Simulation summary

crystal; case; method; remark; result
alpha-quartz silicon(IV) oxide; phosphorus at the silicon position next to a missing oxygen atom, μ_tot(q = +3) = 0 μB, μ_tot(q = +2) = 1 μB, q = +2 in a metastable atomic configuration; HISS; "it has rearranged away from the named sites; the pair isn't bound at some charges; an unsure charge correction; such values missed their lab check"; luminescence band width at 0 K for capture of a hole by the defect with charge +2 0.74 eV
low-density amorphous structure of InGaZnO4 at 5.53 grams per cubic centimetre; Zn atom (bonded to 4 O at 1.88 to 2.07 Å), undefected host, quenched structure no. 4; HSE06 on r²SCAN geometries; "such values missed their lab check; a learned potential made the glass"; electric quadrupole interaction constant C_Q(⁶⁷Zn) 28.7 MHz